DFT results

compound & space group & system & method & remark & result \\
\hline
zinc-blende AlAs & F-43m & (110) surface, 8.1 Å film & PBE & - & surface energy σ 0.7 J/m² \\
IrRu & P4/mmm, tetragonal & (110)-oriented surface, 7.6 Å thick film & PBE & doubtful: it includes the strain energy of another functional's geometry & surface energy σ 3.0 J/m² \\
ordered MoSe$_{1.5}$Te$_{0.5}$ & Cm, monoclinic & - & PET-OMat-S+D3(BJ) (machine-learned potential) & - & B$_{0}$ 57 GPa \\
Pt$_{3}$NiFeY & P$\bar{6}$m2, hexagonal & - & PBEsol & - & density of electronic states g(E) within roughly 0.4 eV on either side of the Fermi level 1.011 states/eV per atom; spin polarization near the Fermi level -18.83 %; maximum atom-resolved spin moment 2.619 μB \\
PdSe$_{2}$ & Pa$\bar{3}$, cubic & (010)-oriented surface, 9.4 Å thick film & PBE & doubtful: it includes the strain energy of another functional's geometry & surface energy σ 0.1 J/m² \\
InCdScO$_{4}$ & R3m, rhombohedral & - & MACE-MPA-0 (machine-learned potential) & - & average volume per atom 14 Å³ per atom \\
Janus PtSSe & P3m1, trigonal & 2D sheet, 4-layer-thick film & optB88-vdW & doubtful & ionization potential 5.8 eV \\
WTaSSe$_{3}$ & P3m1, trigonal & neutral point defect $\mathrm{V_{S}}$, 24-atom host supercell & PBE+D3(BJ) & doubtful & density of electronic states g(E) within roughly 0.4 eV on either side of the Fermi level 0.348 states/eV per atom \\
InBi$_{2}$SbS$_{2}$Te$_{4}$ & Pm, monoclinic & 2D sheet, 3-layer-thick film & HSE06@PBE & - & calculated lowest direct bandgap 0.871 eV \\
Ni$_{2}$CoRuSi$_{8}$ & R$\bar{3}$m, rhombohedral & - & PBEsol & - & average volume per atom 13 Å³ per atom \\
FeRuBr$_{6}$ & R3, rhombohedral & 2D sheet, 1L & rev-vdW-DF2 & doubtful & E$_{vac}$ − E$_{F}$ 6.0 eV \\
ZnMgSi$_{2}$O$_{6}$ & C2/c, monoclinic & - & MACE-MPA-0 (machine-learned potential) & - & Θ$_{D}$ (elastic) 608.0 K \\
VHfO$_{4}$ & P$\bar{4}$2$_{1}$m, tetragonal & (100)-oriented surface, 7.0 Å thick film & WC & doubtful & density of electronic states g(E) within roughly 0.2 eV on either side of the Fermi level 0.183 states/eV per atom \\
VNb & - & (010)-cut slab, parent-cubic {110} orientation, thickness of about 14 Å, with replacement of the outermost vanadium by chromium & PBE & - & magnetic moment per atom 0.1 μ_B/atom \\
Ti$_{3}$CN$_{2}$ & P$\bar{3}$m1, trigonal & (10$\bar{1}$0)-oriented surface, 5.2 Å thick film & PBEsol & - & E$_{vac}$ − E$_{F}$ 3.9 eV \\
GeSi$_{2}$N$_{4}$ & Pm, monoclinic & point defect $\mathrm{Al_{Ge}}$ (site 2 of 2), 1-in-4 replacement & MACE-MPA-0 (machine-learned potential) & - & substitution energy -1.7 eV \\